First-principles data

* ordered Mg0.2Cd0.2Zn0.6O (Cm, monoclinic), neutral cadmium antisite on the zinc site (CdZn) (site 3 of 3), periodic cell with 30 atoms: PBEsol calculated widest band gap in the vicinity of the Fermi level 0.616 eV, calculated energy gap between occupied and unoccupied states 0.616 eV